Calculated properties

crystal	symmetry	method	calculated bandgap energy [eV]	experiment
pentlandite Co9S8	-	DFT (r2SCAN)	0.00	band gap 0 eV (metallic, no gap)
Ca3Mo2O9	C2/c	hybrid DFT (HSE06)	4.02	-
defect chalcopyrite Al2HgTe4	-	G0W0 with spin-orbit coupling	2.04	-
SnSi2O6	C2/c	G0W0 with spin-orbit coupling	6.68	-
Ag2CdSiTe2Se2	C2	hybrid DFT (HSE06)	1.59	-
Ta2MgBa3O9	P-3m1	hybrid DFT (HSE06)	4.87	-
NaGaW2O8	P2/c	r²SCAN+U	3.76	-
ZrCs2Cl4F2	C2/m	hybrid DFT (HSE06)	5.09	-
V8O	C2/m	hybrid DFT (HSE06)	0.00	-
Ti3Ca2O8	C2/m	r²SCAN+U+rVV10	3.38	-
Pb5Zr3Ti2O15	Cm	hybrid DFT (HSE06)	3.86	-
La2MgGeO6	R-3	hybrid DFT (HSE06)	5.97	-